{"formula": "half-Heusler MgCuSb", "sg": "F-43m", "xc": "LDA", "reflectance at 58.4 nm by TDDFT [%]": 1.8, "reflectance at 30.4 nm by TDDFT [%]": 0.10, "depth of absorption at 58.4 nm by TDDFT [nm]": 38.7, "depth of absorption at 30.4 nm by TDDFT [nm]": 39.4}